compound & space group & case & method & theoretical band gap [eV] \\
\hline
K$_{2}$TeI$_{4}$ & I4/mmm, tetragonal & - & rSCAN & 1.63 \\
CsRbBi2S4 & C2 & +2.4% shear strain between [100] and [010] & r2SCAN meta-GGA & 2.13 \\
ordered RbNa$_{0.5}$Li$_{0.5}$Se & P$\bar{4}$m2, tetragonal & - & evGW@r²SCAN & 4.61 \\
Co$_{2}$NbV & P4/mmm, tetragonal & - & HSE06 hybrid DFT & 0.00 \\
hexagonal MnCoGe & P63/mmc & +2.4% biaxial strain in the (10-10) plane, other dimensions held & DFT-LDA & 0.00 \\
CsNaCdSe2 & I-4m2 & on the lattice of CsNaCdS2 & DSH & 2.89 \\
In$_{3}$Al$_{2}$GaSb$_{6}$ & P31m, trigonal & - & sX-LDA & 0.56 \\
Sr2TeBrCl & P3m1 & - & rVV10 & 2.81 \\